First-principles data

We ran r2SCAN on GaMn(001) (P2<sub>1</sub>) and found that its surface energy per unit area is 1.0 J/m2. When LuFe2Ge2 (I4/mmm) is calculated with r2SCAN, the bulk modulus K is 117 GPa. When Ba<sub>2</sub>Cs<sub>2</sub>OTe<sub>2</sub> (I4/mmm) is calculated with r2SCAN, the modulus of rigidity (G) is 11 GPa and the Young's modulus E is 27 GPa. We ran r2SCANh on W3O8I2 (C2/c) and found that its atomic volume is 18 A^3/atom. When AlBO<sub>4</sub>V (Imma) is calculated with r2SCAN, the E<sub>form</sub> is -2.5 eV atom⁻¹. We ran r2SCAN+rVV10 on rock-salt ZrS (Fm-3m) and found that its density is 5.79 g/cc, its crystal binding energy relative to isolated atoms is 6.14 eV atom⁻¹ and its DOS at the Fermi level is 0.648 per eV per atom. We ran r2SCAN+U on GeO<sub>5</sub>V<sub>2</sub> (Fddd) and found that its maximum altermagnetic spin splitting is 0.19 eV, its mean altermagnetic spin-splitting energy ⟨ΔE⟩ is 0.047 eV and its stabilization energy of the best altermagnetic state over the best non-altermagnetic state is 0.5 meV per magnetic atom. When GeLi<sub>2</sub>MnO<sub>4</sub> (Pmn2<sub>1</sub>) is calculated with r2SCAN+U, the largest site-resolved magnetic moment is 4.07 μ_B, the magnetization is 0.00 T and the E(lowest non-FM order) − E(FM) is -4 meV per magnetic atom. We ran r2SCAN on Mn<sub>8</sub>Nb<sub>3</sub>Zr (P-4m2) and found that its E<sub>form</sub> is 0.0 eV atom⁻¹. When FeGaPt (P6<sub>3</sub>/mmc) is calculated with r2SCAN, the largest site-resolved magnetic moment is 3.17 μ_B, the magnetization is 0.85 T, the magnitude of the spin polarization at the Fermi level is 47 % and the E(lowest non-FM order) − E(FM) is 39 meV per magnetic atom. We ran r2SCAN+U+rVV10 on CrO<sub>4</sub>SeSn (P1) and found that its E<sub>form</sub> is -1.7 eV atom⁻¹. When Ti2P4TeSe11 (P1) is calculated with r2SCANh, the calculated electronic band gap E<sub>g</sub> with SOC included is 1.77 eV, the density is 3.99 g/cc and the E<sub>compound</sub> − E<sub>competing</sub> phases is 16 meV atom⁻¹. When α-BaCu<sub>2</sub>S<sub>2</sub> is calculated with r2SCAN+rVV10, the magnetic moment is 0.0 Bohr magnetons per atom. When Nb<sub>4</sub>S<sub>8</sub>Ti (R3m) is calculated with r2SCAN, the magnetic moment is 0.0 Bohr magnetons per atom. We ran PBEsol on Nb8Co4C9 (C2/m) and found that its density is 7.80 g/cc, its E<sub>compound</sub> − E<sub>competing</sub> phases is 66 meV atom⁻¹ and its DOS at the Fermi level is 0.55 per eV per atom. When AlInNbTe<sub>5</sub> (P-1) is calculated with r2SCAN+rVV10, the atomic volume is 32 A^3/atom.